Simulation summary

[PBEsol ΔSCF on r²SCAN+rVV10 geometries] clean RuAl(110), surface Ru atom (bonded to H, 6 Al and 4 Ru; level with the adsorbate-free surface's top heavy atom) beside reacted (benzene)(1,3-cyclohexadiene)ruthenium (split into C12H13Ru (on Al and Ru) and H (on Ru)), surface concentration Γ = 1.00 nm⁻² (remark: its lab check passed, but had no case like this; other products may be lower): core-level Ru 3d5/2 binding-energy shift (relative to the substrate's own line) = -0.05 eV
[r²SCAN+rVV10] amorphous Si44O66 (SiOₓ, x = 1.5), one H2O molecule, most stable site in a single supercell, center 2.78 Å from the nearest unperturbed host atom, shortest guest–host distance d(H–O) = 2.02 Å, static (remark: the glass is a bond-switching model): Bader charge of the molecule = 0.00 e, longest bond length in the molecule = 0.970 Å, largest displacement of an atom of the glass = 0.11 Å, strain energy of the glass = 0.06 eV
[binary-encounter-Bethe (BEB) theory on Hartree-Fock orbitals with an ωB97M-V threshold] gaseous Ti(O)H, name: hydridooxotitanium (remark: not checked against measurements; its ionization threshold is unsure; Hartree-Fock's electronic state may differ from DFT's): electron-impact ionization rate coefficient (Maxwellian electrons, kT = 2 eV) = 5.6e-16 m³/s, electron-impact ionization rate coefficient (Maxwellian electrons, kT = 3 eV) = 3.2e-15 m³/s, electron-impact ionization rate coefficient (Maxwellian electrons, kT = 5 eV) = 1.5e-14 m³/s, electron-impact ionization rate coefficient (Maxwellian electrons, kT = 10 eV) = 6e-14 m³/s
[r²SCAN+rVV10] Ba-doped tetragonal (P42/nmc) ZrO2 with Ba on 3.12% of cation sites and compensating vacancies on 1.56% of O sites, epitaxially strained to the (001) plane of the polar phase at -1% biaxial strain, in its own lowest-energy orientation, single Zr31BaO63 SQS: effective coordination number of Ba = 7.4, mean bond length of Ba = 2.574 Å, effective coordination number of Zr = 6.5, mean bond length of Zr = 2.142 Å, effective coordination number of O = 3.3, mean bond length of O = 2.144 Å
[rev-vdW-DF2] Nb(CH2) adsorbed on Si-terminated NbSi2(10-12) (remark: this method missed its lab check): formation energy (against Nb(s), CH4(g) and H2(g)) = 0.76 eV
[RPBE//rev-vdW-DF2] adsorbed chlorine atom on HfSi(210) with Si termination (unit cell with b < c < a) (remark: the same calculation in rev-vdW-DF2 missed its lab check on binding energies): harmonic free energy of adsorption at 10 Pa (200 °C) = -2.69 eV, harmonic free energy of adsorption at 10 Pa (300 °C) = -2.49 eV, harmonic free energy of adsorption at 10 Pa (400 °C) = -2.29 eV
[r²SCAN+rVV10] Cl/monolayer WS2 (freestanding), at an adsorbate coverage of 0.72 per square nanometre: net Bader charge on the adsorbate = -0.32 e, vacuum level shift on adsorption = 0.49 eV, magnitude of the adsorbate's Hirshfeld spin moment = 0.52 μB
[PBE0-D3(BJ)//ωB97X-D3(BJ)] the gas-phase ion-pair formation e⁻ + AsF4 → AsF3⁺ + F⁻ + e⁻ (remark: not checked against measurements): thermochemical threshold energy at 0 K = 10.49 eV
[PBE0-D3(BJ) on r²SCAN+rVV10 geometries] HfO2 in the amorphous state, reaction Hf-O + HCl → Hf-Cl + H-O of one molecule with one Hf-O bond, for a single typical 2.12 Å bond, target Hf 7-fold coordinated by O, leaving O 4-fold by Hf at 97°, 103° and 104° to the bond (remark: the same calculation in r2SCAN+rVV10 missed its lab check on reaction energies; a learned potential made the glass; other bonds change too; the search is unsure in glasses with a metal; the molecule falls apart with no barrier; the attacked bond doesn't fully break; includes a lasting rearrangement of the glass): reaction energy (from the free gas and the empty glass, negative if favourable) = 1.76 eV
[transition-state theory on r²SCAN+rVV10] bare (110) face of tungsten, reaction Hf(NMe2)4 → C8H23HfN4* + H* (by C-H scission; Hf(NMe2)4 = tetrakis(dimethylamido)hafnium) at a full inhibitor layer of butanal (bound by butanal → C4H7O* + ½ H2; 4.0 per nm²), less one molecule per cell,, 1.48 nm² surface unit cell, gas-phase pressure of 10 Pa (remark: not checked against measurements; with estimated vibrations): Arrhenius activation energy of the reaction from the adsorbed state (250 °C) = 0.53 eV, log10 of the prefactor of the reaction from the adsorbed state in s⁻¹ (250 °C) = 8.5, log10 of the rate constant of the reaction from the adsorbed state in s⁻¹ (250 °C) = 3.4, log10 of the reverse rate constant in s⁻¹ (250 °C) = 3.0, log10 of the reaction probability per collision (250 °C) = -5.4
[HSE06 hybrid DFT] diamond cubic Si (Fd-3m), interstitial C next to interstitial C, charge -1, spin 1/2, about Cs symmetry, nucleus: C with 3 Si at 1.77 to 1.81 Å, part of the defect, 2.66 Å from the atom with the most spin: principal ¹³C hyperfine value (smallest in size) = -0.54 MHz, principal ¹³C hyperfine value (middle in size) = -0.82 MHz, principal ¹³C hyperfine value (largest in size) = -2.32 MHz, core-polarization part of the isotropic ¹³C hyperfine coupling = -0.58 MHz
[HSE06-D3(BJ)//r²SCAN+rVV10] (100) facet of HfF4, reaction Hf(acac)3* + F* + Sn(acac)2(g) → Hf(acac)4* + SnF(acac)(g) at a top Hf atom (originally bonded to 6 F), 1.52 nm² surface cell (remark: not checked against measurements; a state may be metastable; crowded by its periodic images): reaction energy of the ligand's uptake = 0.57 eV